| Formula | Symmetry | System | Functional | Remark | Result |
|---|---|---|---|---|---|
| zinc- and zirconium-codoped wurtzite AlN, with 16.7% and 16.7% of cation sites occupied, respectively | - | fully relaxed, single Al32Zn8Zr8N48 SQS | PBEsol | - | stiffened longitudinal acoustic velocity along c 8.12 km s⁻¹ |
| dissociation of adsorbed CH3CNCH3 into adsorbed CH3NCCH2 and H on Cu(111) | - | - | optB88-vdW//rev-vdW-DF2 | the same calculation in rev-vdW-DF2 missed its lab check | forward activation barrier from the adsorbed reactant 1.58 eV |
| bare Mo(110) surface | - | MoCl5 adsorbed on a full inhibitor layer of butanethiol (bound by BuSH → C4H9S* + ½ H2; 5.9 per nm²), less one molecule per cell,, simulation cell cross-section 1.54 nm² | transition-state theory on r2SCAN+rVV10 | not checked against measurements; it binds more strongly between the inhibitors; the adsorbed precursor is ionized, so this holds only at about one per cell; with estimated vibrations | Arrhenius activation energy of molecular desorption at 400 °C 2.08 eV; log10 of the pre-exponential factor for molecular desorption in s⁻¹ at 400 °C 16.8; base-10 logarithm of the rate constant for desorption of the intact molecule in s⁻¹ at 250 °C -3.3; base-10 logarithm of the rate constant for desorption of the intact molecule in s⁻¹ at 400 °C 1.2; base-10 logarithm of the rate constant for desorption of the intact molecule in s⁻¹ at 550 °C 4.1 |
| NH3 on Rh(111) with 6.0 preadsorbed Cl atoms per nm² | - | cell cross-section 1.01 nm^2 | rev-vdW-DF2 | - | shortest N–Rh bond length between adsorbate and surface 2.13 Å; internal N-H bond length of the adsorbate 1.03 Å |
| gaseous PH | - | name: phosphorus monohydride | ωB97M-V//ωB97X-D3(BJ) | - | cation relaxation energy (E_relaxed − E_neutral geometry) 0.00 eV; anion energy change on optimisation from the neutral molecule's geometry 0.00 eV |
| HfO2(001) (monoclinic, aminated, 3.8 bridging NH2 + 3.8 bridging OH per nm²) | - | surface Hf atom (bonded to 6 O, and to O of the adsorbate; 1.6 Å below the adsorbate-free surface's top heavy atom) beside intact adsorbed acetic acid, areal coverage of 0.95 per square nanometer | r2SCAN+rVV10 | the surface is metastable, as it has a lower form; at best metastable, as a reacted form is lower; a bond of the surface opens | shortest Hf-O bond distance 2.03 Å; maximum Hf–O bond length 2.23 Å; bond length between surface Hf and adsorbate O 2.14 Å |
| [YCl(H2O)7]²⁺(aq) ⇌ [YCl(OH)(H2O)6]⁺(aq) + H⁺(aq) | - | - | ωB97M-V/SMD//B3LYP-D4 with 12 explicit outer waters | this method missed its lab check; the method's mean absolute error on like measurements is 1.6 log units; a species may have a lower form | dissociation constant (pKa, 25 °C) 9.3; standard molar Gibbs energy of reaction at 25 °C 52.9 kJ/mol |
| amorphous InGaZnO4 quenched at 3 K/ps | - | Ga atom (bonded to 4 O; 3.43 Å from the defect) at an O vacancy holding one H (charge +1; as H on metal; the missing O was bonded to 1 In and 2 Ga; nearest metals Ga at 1.5 Å, Ga at 2.0 Å, In at 2.5 Å, In at 3.2 Å and Ga at 3.6 Å) | r2SCAN | not checked against measurements; a learned potential made the glass; includes a lasting rearrangement of the glass; without the cell's charged background, about 0.2 eV higher per unit of positive charge; with the core hole its sign may differ | initial-state gallium 1s core-electron binding energy minus its mean value in the film without defects -0.21 eV; Ga 1s binding energy shift in the initial-state approximation, relative to the same atom without the defect -0.20 eV |
| PO on Si-terminated NiSi2(111) | - | - | rev-vdW-DF2 | - | q_Bader(ads) -1.07 e; Δφ on adsorption at 1.15 nm² per adsorbate 0.15 eV; upper end of the adsorbate's harmonic vibrational spectrum 643 1/cm |
| Ir(111), with a quarter layer of O in fcc hollows (2×2) | - | C atom (bonded to H, 2 C and Pt, and to Ir of the surface) of intact adsorbed Pt(MeCp)Me3, coverage 0.98 per nm² | RPBE ΔSCF on r2SCAN+rVV10 geometries | not checked against measurements | core-level C 1s binding-energy shift (relative to C bonded to H, 2 C and Pt in gaseous Pt(MeCp)Me3, 1.41, 1.43 and 2.33 Å from its heavy neighbours, after adding the adsorbate-free surface's work function) -0.28 eV |
| Cu2O | Pn-3m | interstitial H next to interstitial H, in its lowest form at each charge | HSE06 | the supercell may bias an open shell's anisotropy; not checked against measurements | ΔE^f (q = +1, E_F = E_v, hydrostatic, ΔV/V_0 = -1.5%) 172 meV; ΔE^f (q = +1, E_F = E_v, hydrostatic, ΔV/V_0 = +1.5%) -182 meV; E_f(ε) − E_f(0) for charge state q = +1 with E_F at the VBM, biaxial strain ε = -2% in the (001) plane, most favorable orientation 70 meV; E_f(ε) − E_f(0) for charge state q = +1 with E_F at the VBM, biaxial strain ε = +2% in the (001) plane, most favorable orientation 2 meV; change in defect formation energy at -1% strain under uniaxial stress along [110] for charge state +1, most favorable orientation, Fermi level at the VBM 14 meV; change in defect formation energy at +1% strain under uniaxial stress along [110] for charge state +1, most favorable orientation, Fermi level at the VBM -10 meV |
| single gas-phase pair of neutral Be and Ni atoms | - | lowest state identified, negative values mean the nickel end is negative | scalar-relativistic r2SCAN | - | μ at 0.1 Å separation -0.36 D; μ at 0.125 Å separation -0.30 D; μ at 0.15 Å separation -0.23 D; μ at 0.2 Å separation -0.19 D; μ at 0.25 Å separation -0.33 D; μ at 0.3 Å separation -0.56 D |